{"compound": "gaseous V(NtBu)F3", "system": "name: (tert-butylimido)trifluorovanadium", "method": "ωB97X-D3(BJ)", "distance between the vanadium and nitrogen atoms [Å]": 1.579, "distance from the vanadium centre to a ligand fluorine atom [Å]": 1.742, "smallest angle subtended at vanadium by two bonded fluorine atoms [deg]": 111, "largest ∠F–V–F [deg]": 112, "narrowest F–V–N angle [deg]": 107, "∠(F–V–N)_max [deg]": 108}